First-principles data

With r2SCAN, we obtain for a complex of phosphorus replacing carbon and titanium replacing silicon in 4H-silicon carbide (4H polytype, charge 0, Cs but nearly C3v symmetry) a mean distance from P to 3 Si neighbours (for the defect's P) of 2.148 Å and a net spin moment of 1 μB.